Simulation summary

We ran r²SCAN on NiCuAl [I4mm] (remark: doubtful: it includes the strain energy of another functional's geometry) and found that its enthalpy of formation is -0.36 eV/atom.
We ran PET-MAD-S 1.6 (machine-learned potential) on In2Ga2N3As [Pmm2] and found that its enthalpy of formation is -0.15 eV/atom.